DFT results

## hexagonal Sb2Te(01-13) slab [P-3m1]
r²SCAN+rVV10 results
surface energy: 0.46 J/m2

## YCuZnAsP [P3m1], (01-12) surface
r2SCAN results
surface energy: 0.72 J/m2